Calculations on a neutral Se vacancy in WSSe (P-3m1) (24-atom cell, from the pure elements) with PET-OMAD-S (machine-learned potential) (remark: doubtful: it includes the strain energy of another functional's geometry) yield a defect formation energy of 2.9 eV.
Calculations on V<sub>Ti</sub>[0] in ordered Hf<sub>0.5</sub>Ti<sub>0.5</sub>Si<sub>2</sub> (F222) (36-atom host supercell, chemical potentials taken from the elemental phases) with SevenNet-l3i5 (machine-learned potential) yield a defect formation energy of 3.6 eV.
Calculations on V<sub>Al</sub>[0] in ordered Ga<sub>0.75</sub>Al<sub>0.25</sub>Sb (Pmm2) (32-atom host supercell, chemical potentials taken from the elemental phases) with PET-OMat-S+D3(BJ) (machine-learned potential) yield a defect formation energy of 1.8 eV.
With LDA, we obtain for V<sub>Hf</sub>[0] in HfNbCN (R3m) (28-atom host supercell, chemical potentials taken from the elemental phases) (remark: doubtful: it includes the strain energy of another functional's geometry) a defect formation energy of 5.0 eV.